## RuBaTl2F8 in P2/m
r2SCAN shifted to the HSE06 gap results
computed energy difference ΔE (absorption onset minus band gap): 0.99 eV
direct absorption onset at α = 10 μm⁻¹: 3.86 eV
α at 589 nm (direct transitions only): 0.00 per μm
maximum theoretical PV efficiency for a 0.5-micrometer-thick absorber (direct absorption only): 2.3 %